First-principles data

DD-PBE0 on HSE06 geometries predicts that a Sr–F defect pair (Sr_{La}–F_{O}) in hexagonal lanthanum oxide (charge +1, spin 1/2, on the O site with 6 La at a mean 2.73 Å, about C1 symmetry) (remark: a lower, rearranged state exists) has a spin population summed over all F atoms of 0.00 electrons, a spin population summed over all La atoms of -0.01 electrons, a spin population summed over all O atoms of 1.01 electrons and a spin population summed over all Sr atoms of 0.00 electrons.
HSE06 hybrid DFT predicts that a La–F defect pair (La_{Hf}–F_{O}) in HZO (HfZrO₄) (Pc) (polar orthorhombic phase, Hf and Zr in alternate (001) planes, charge +1, spin 1/2, on the O site with 1 Hf and 2 Zr at a mean 2.11 Å, about C1 symmetry) (remark: a lower, rearranged state exists) has a spin population summed over all F atoms of 0.00 electrons, a spin population summed over all Hf atoms of -0.02 electrons, a spin population summed over all La atoms of 0.03 electrons, a spin population summed over all O atoms of 0.99 electrons and a spin population summed over all Zr atoms of -0.01 electrons.
PBEsol on HSE06 geometries gives a F–Mn defect pair (Fᵢ–Mn_{Ga}) in gallium nitride (GaN) (charge +1, spin 1, about Cs symmetry) (remark: may be spin-contaminated) a spin population summed over all F atoms of 0.01 electrons, a spin population summed over all Ga atoms of 0.10 electrons, a spin population summed over all Mn atoms of 2.01 electrons and a spin population summed over all N atoms of -0.11 electrons.
r2SCAN on HSE06 geometries gives a La–F defect pair (La_{Zr}–F_{O}) in zircon-type ZrSiO₄ (charge -1, spin 1/2, about Cs symmetry) (remark: this charge is never the stable one) a spin population summed over all F atoms of 0.03 electrons, a spin population summed over all La atoms of 0.00 electrons, a spin population summed over all O atoms of 0.18 electrons, a spin population summed over all Si atoms of 0.02 electrons and a spin population summed over all Zr atoms of 0.77 electrons.
DD-PBE0 on HSE06 geometries predicts that S on O's site next to interstitial F in monoclinic HfO2 (P21/c) (charge 0, spin 1/2, on the O site with 3 Hf at a mean 2.08 Å, about C1 symmetry) (remark: this charge is never the stable one) has a spin population summed over all F atoms of 0.02 electrons, a spin population summed over all Hf atoms of 0.04 electrons, a spin population summed over all O atoms of 0.43 electrons and a spin population summed over all S atoms of 0.52 electrons.
HSE06 hybrid DFT predicts that a P–F defect pair (P_{Si}–F_{O}) in sinoite (disilicon dinitride oxide) (charge +1, spin 1/2, about C1 symmetry) has a spin population summed over all F atoms of 0.00 electrons, a spin population summed over all N atoms of 0.38 electrons, a spin population summed over all O atoms of 0.06 electrons, a spin population summed over all P atoms of 0.53 electrons and a spin population summed over all Si atoms of 0.03 electrons.
DD-PBE0 on HSE06 geometries predicts that a F–Ga defect pair (Fᵢ–Ga_{Zr}) in m-zirconia (charge -1, spin 1/2, about C1 symmetry) (remark: this charge is never the stable one) has a spin population summed over all F atoms of 0.00 electrons, a spin population summed over all Ga atoms of 0.00 electrons, a spin population summed over all O atoms of 1.04 electrons and a spin population summed over all Zr atoms of -0.04 electrons.